Computed values

Q: What does HSE give for AuLaPdRh (#47) (remark: doubtful: it includes the strain energy of another functional's geometry)?
A: The E_f is -0.79 eV per atom.

Task: estimate the rMS-RPBEl result for GeSi4Sn (#156).
Answer: E_f 0.12 eV per atom

Task: estimate the GAM result for LaYO3 (P2/m).
Answer: E_f -3.04 eV per atom

Q: What does SevenNet-l3i5 (machine-learned potential) give for TaSi2C3 (I-4m2)?
A: The E_f is -0.06 eV per atom.

Task: estimate the r²SCAN result for HgGe2ZnTe4 (C2/m).
Answer: E_f -0.07 eV per atom

Task: estimate the LDA result for CdI6Sn2 (#12) (remark: doubtful: it includes the strain energy of another functional's geometry).
Answer: E_f -0.83 eV per atom

Q: What does r²SCAN give for Ge4Ir3PtTi4 (#215)?
A: The E_f is -0.81 eV per atom.

Task: estimate the MACE-MPA-0 (machine-learned potential) result for Zn3Al5 (R-3m).
Answer: E_f 0.02 eV per atom

Task: estimate the PET-OMat-S (machine-learned potential) result for In3Ga4P4As3 (R3m).
Answer: E_f -0.28 eV per atom

Task: estimate the r2SCAN+SOC result for ordered In0.5Al1.5NAs (#8) (remark: doubtful: it includes the strain energy of another functional's geometry).
Answer: E_f -0.46 eV per atom

Task: estimate the MACE-MPA-0+D3(BJ) (machine-learned potential) result for Ba3HfO9SnZr (#156).
Answer: E_f -3.20 eV per atom

Task: estimate the LDA result for Ba3STe2 (I4/mmm).
Answer: E_f -2.02 eV per atom

Q: What does r2SCAN+SOC give for ordered Na0.25Li0.5K0.25I (#121)?
A: The E_f is -1.52 eV per atom.

Q: What does rev-vdW-DF2 give for Hf2S2Se4Sn (#156)?
A: The E_f is -1.13 eV per atom.

Q: What does r²SCAN give for ordered Ge0.2Si0.8C (#119)?
A: The E_f is -0.22 eV per atom.

Task: estimate the r2SCAN+rVV10 result for ordered VS0.5Te1.5 (#164).
Answer: E_f -0.56 eV per atom

Task: estimate the WC result for Au3C6K2Na (#12) (remark: doubtful: it includes the strain energy of another functional's geometry).
Answer: E_f 0.29 eV per atom

Task: estimate the r²SCAN result for YBiO3 (R3c).
Answer: E_f -2.54 eV per atom

Q: What does GGA-PBEsol give for Ga2RhRu (#123)?
A: The E_f is -0.55 eV per atom.

Q: What does optB88-vdW give for ordered KAgCdSe1.5S0.5 (#1)?
A: The E_f is -0.75 eV per atom.

Task: estimate the MACE-MPA-0 (machine-learned potential) result for Ag4NiSn (#12) (remark: doubtful: it relaxed to a cell whose proportions differ from the given one's by over 8%).
Answer: E_f 0.07 eV per atom

Q: What does r²SCAN give for LaNiSiZn (#160)?
A: The E_f is -0.54 eV per atom.

Task: estimate the r²SCAN result for I5In2K3 (#12).
Answer: E_f -1.34 eV per atom

Q: What does HSE give for CsGeSb (#156)?
A: The E_f is -0.25 eV per atom.

Q: What does HSE give for AlCNW (#156) (remark: doubtful: it includes the strain energy of another functional's geometry)?
A: The E_f is -0.19 eV per atom.

Task: estimate the HSE result for BeHgZnTe3 (Imm2).
Answer: E_f -0.42 eV per atom

Task: estimate the MS0 result for BiO4Rb2Sb (#5).
Answer: E_f -1.51 eV per atom

Task: estimate the LDA result for BaScZn (P4/mmm).
Answer: E_f 0.02 eV per atom

Q: What does GGA-PBEsol give for Be2SSe (I-42d)?
A: The E_f is -0.94 eV per atom.

Task: estimate the r2SCAN+D3(BJ)-ATM result for Ag2AuIn (#139).
Answer: E_f -0.13 eV per atom

Task: estimate the r2SCAN+rVV10 result for Mg2SiGeSb4 (I-4).
Answer: E_f -0.10 eV per atom

Q: What does HSE give for ordered Pt5In0.5Ga0.5 (#12)?
A: The E_f is -0.36 eV per atom.